First-principles data

intermetallic Y2Ag5Zn5 in Pmmm; DFT (r2SCAN); width of hyperbolic range 0.00 eV; mean interband ε2 from 800 to 2500 nm 36
intermetallic Pt4CuAl3 in I4/mmm; DFT (r2SCAN); states at Fermi level with spin-orbit coupling 0.20 per eV per atom; cohesive energy with spin-orbit coupling 5.28 eV/atom
rubidium lithium indium bromide (RbLi2InBr6) in R-3; r2SCAN+rVV10 shifted to the HSE06 gap; refractive index at 589 nm (across c) 1.81; refractive index at 589 nm (along c) 1.78
YAl in Cmcm; DFT (r2SCAN); mean spins with what they induce (Y) 0.28 μB
intermetallic CoRuIr2 in I4/mmm; DFT (r2SCAN); resistivity times mean free path along worst axis 6.46 ×10⁻¹⁶ Ω m²; spin polarisation of current -12 %
cesium manganese tribromide (CsMnBr3) in P63/mmc; r2SCAN+U+rVV10 shifted to the HSE06 gap; refractive index at 589 nm (across c) 1.87; refractive index at 589 nm (along c) 1.89
barium magnesium hydride (Ba2MgH6) in P-3m1; DFT (r2SCAN); electron mass (in the ab plane) 0.80 m_e; electron mass (along c) 0.21 m_e
C28H22N2Nd2O18 in P-1; r2SCAN+rVV10; bulk over shear modulus 2.20; longitudinal sound speed 4.60 km/s; transverse sound speed 2.45 km/s; mean sound speed 2.73 km/s; Debye temperature 380 K; minimum lattice thermal conductivity 1.2 W/(m K)